DFT results

* Fe2P-type Pt2Ge: DFT (r2SCAN) rigidity modulus 33 GPa, Young's modulus of elasticity 94 GPa
* huntite-type CeFe3B4O12: r2SCAN+U E_f -2.50 eV per atom